r2SCAN run on La4PdSi3 in Pmm2 finished: mean Bader basin volume (La) = 25.4 Å³, mean Bader basin volume (Pd) = 27.7 Å³, mean Bader basin volume (Si) = 26.7 Å³
r2SCAN+U run on Na₂Mg₂Fe₂(SO₄)₃(SeO₄)₃ in R3 finished: mean Bader basin volume (Na) = 9.6 Å³, mean Bader basin volume (Mg) = 4.7 Å³, mean Bader basin volume (Fe) = 7.5 Å³, mean Bader basin volume (Se) = 8.3 Å³, mean Bader basin volume (S) = 3.4 Å³, mean Bader basin volume (O) = 16.5 Å³
r2SCAN run on HfZrRhCu in F-43m finished: mean Bader basin volume (Hf) = 14.5 Å³, mean Bader basin volume (Zr) = 14.1 Å³, mean Bader basin volume (Rh) = 23.6 Å³, mean Bader basin volume (Cu) = 17.0 Å³
r2SCAN run on Mg2Ag4In in P1 finished: mean Bader basin volume (Mg) = 7.5 Å³, mean Bader basin volume (Ag) = 24.1 Å³, mean Bader basin volume (In) = 25.5 Å³